Computed values

According to r2SCAN shifted to the HSE06 gap, Sn<sub>3</sub>Na<sub>4</sub>S<sub>8</sub> in C2/c has a refractive index at 589 nm (along b) of 2.35, a refractive index at 589 nm (at 34° from c) of 2.35 and a refractive index at 589 nm (at 39° from a) of 2.41. At the r2SCAN shifted to the HSE06 gap level, Na3ZnH5 in I4/mcm shows a refractive index at 589 nm (across c) of 1.81 and a refractive index at 589 nm (along c) of 1.83. According to r2SCAN+rVV10 shifted to the HSE06 gap, InCs<sub>2</sub>Br<sub>5</sub> in I4mm has a refractive index at 589 nm (across c) of 1.82 and a refractive index at 589 nm (along c) of 1.76. According to r2SCAN+rVV10 shifted to the HSE06 gap, MgBa<sub>2</sub>S<sub>2</sub>Cl<sub>2</sub> in I4/mmm has a refractive index at 589 nm (across c) of 2.03 and a refractive index at 589 nm (along c) of 2.04. At the r2SCAN+rVV10 shifted to the HSE06 gap level, La<sub>2</sub>BaS<sub>4</sub> in Cmcm shows a refractive index at 589 nm (along a) of 2.47, a refractive index at 589 nm (along b) of 2.45 and a refractive index at 589 nm (along c) of 2.42. At the r2SCAN+U shifted to the HSE06 gap level, SnMn<sub>2</sub>Tl<sub>3</sub>F<sub>9</sub> in P-3m1 shows a refractive index at 589 nm (across c) of 1.91 and a refractive index at 589 nm (along c) of 1.89. At the r2SCAN shifted to the HSE06 gap level, Ag<sub>2</sub>SeO<sub>3</sub> in P2<sub>1</sub>/c shows a refractive index at 589 nm (at 29° from c) of 2.10, a refractive index at 589 nm (at 29° from a) of 2.18 and a refractive index at 589 nm (along b) of 2.19. At the r2SCAN+U shifted to the HSE06 gap level, CrLa<sub>2</sub>BaO<sub>5</sub> in Immm shows a refractive index at 589 nm (along a) of 2.14, a refractive index at 589 nm (along b) of 2.07 and a refractive index at 589 nm (along c) of 2.14.